{"compound": "diamond-cubic Ge", "space_group": "Fd-3m", "system": "(001) surface, 10.1 Å film, hydrogen-capped", "method": "DFT (PBE)", "excess energy per unit surface area vs. the bulk and free H₂ molecules [J/m2]": 0.567}
{"compound": "wurtzite silicon carbide(101̄0) surface", "system": "slab thickness 5.4 Å, H-passivated", "method": "DFT (PBE)", "excess energy per unit surface area vs. the bulk and free H₂ molecules [J/m2]": -0.048}
{"compound": "bct carbon(101) surface", "space_group": "No. 139", "system": "slab thickness 4.3 Å, H-passivated", "method": "DFT (PBE)", "remark": "doubtful: it includes the strain energy of another functional's geometry", "excess energy per unit surface area vs. the bulk and free H₂ molecules [J/m2]": -0.658}
{"compound": "SiGe(112̄0) surface", "space_group": "No. 164", "system": "slab thickness 9.9 Å, H-passivated", "method": "DFT (PBE)", "excess energy per unit surface area vs. the bulk and free H₂ molecules [J/m2]": 0.224}
{"compound": "Si₃GeSn₂(010) surface", "space_group": "No. 8", "system": "slab thickness 4.1 Å, H-passivated", "method": "r2SCAN meta-GGA", "remark": "doubtful: it includes the strain energy of another functional's geometry", "excess energy per unit surface area vs. the bulk and free H₂ molecules [J/m2]": 0.214}
{"compound": "Si", "space_group": "Ia-3", "system": "(001) surface, 10.0 Å film, hydrogen-capped", "method": "PET-OMat-S (machine-learned potential)", "excess energy per unit surface area vs. the bulk and free H₂ molecules [J/m2]": 0.024}
{"compound": "SnSi₃(112̄0) surface", "space_group": "No. 156", "system": "slab thickness 8.1 Å, H-passivated", "method": "DFT (PBE)", "remark": "doubtful: the reference from which the result counts may be unsound", "excess energy per unit surface area vs. the bulk and free H₂ molecules [J/m2]": 0.094}
{"compound": "SnGe2", "space_group": "P-3m1", "system": "(11-20) surface, 6.4 Å film, hydrogen-capped", "method": "DFT-LDA", "remark": "doubtful: it includes the strain energy of another functional's geometry", "excess energy per unit surface area vs. the bulk and free H₂ molecules [J/m2]": 0.206}
{"compound": "alpha-tin(110) surface", "space_group": "No. 227", "system": "slab thickness 4.7 Å, H-passivated", "method": "DFT (PBE)", "excess energy per unit surface area vs. the bulk and free H₂ molecules [J/m2]": 0.450}
{"compound": "Ge3Sn", "space_group": "P3m1", "system": "(11-20) surface, 8.3 Å film, hydrogen-capped", "method": "r2SCAN+SOC", "remark": "doubtful: it includes the strain energy of another functional's geometry", "excess energy per unit surface area vs. the bulk and free H₂ molecules [J/m2]": 0.315}
{"compound": "SnSi₂Ge₃(010) surface", "space_group": "No. 44", "system": "slab thickness 6.1 Å, H-passivated", "method": "DFT (PBE)", "remark": "doubtful: it includes the strain energy of another functional's geometry", "excess energy per unit surface area vs. the bulk and free H₂ molecules [J/m2]": 0.236}
{"compound": "SnSiGe₂(100) surface", "space_group": "No. 12", "system": "slab thickness 20.5 Å, H-passivated", "method": "SCAN", "remark": "doubtful: it includes the strain energy of another functional's geometry", "excess energy per unit surface area vs. the bulk and free H₂ molecules [J/m2]": 0.293}
{"compound": "GeSi₂(001) surface", "space_group": "No. 15", "system": "slab thickness 6.5 Å, H-passivated", "method": "DFT (PBE)", "excess energy per unit surface area vs. the bulk and free H₂ molecules [J/m2]": 0.151}
{"compound": "GeSi₃(010) surface", "space_group": "No. 11", "system": "slab thickness 3.9 Å, H-passivated", "method": "DFT (PBE)", "excess energy per unit surface area vs. the bulk and free H₂ molecules [J/m2]": 0.181}
{"compound": "SnGeSi₄(010) surface", "space_group": "No. 44", "system": "slab thickness 8.0 Å, H-passivated", "method": "PET-OMAD-S (machine-learned potential)", "excess energy per unit surface area vs. the bulk and free H₂ molecules [J/m2]": 0.190}
{"compound": "SnGe", "space_group": "F-43m", "system": "(110) surface, 4.4 Å film, hydrogen-capped", "method": "optB88-vdW", "remark": "doubtful: it includes the strain energy of another functional's geometry", "excess energy per unit surface area vs. the bulk and free H₂ molecules [J/m2]": 0.486}
{"compound": "SnSi2", "space_group": "I41/amd", "system": "(101) surface, 12.0 Å film, hydrogen-capped", "method": "DFT (PBE)", "remark": "doubtful: it includes the strain energy of another functional's geometry", "excess energy per unit surface area vs. the bulk and free H₂ molecules [J/m2]": 0.175}
{"compound": "wurtzite SnC", "space_group": "P63mc", "system": "(10-10) surface, 15.4 Å film, hydrogen-capped", "method": "PW91", "remark": "doubtful: it includes the strain energy of another functional's geometry", "excess energy per unit surface area vs. the bulk and free H₂ molecules [J/m2]": -0.304}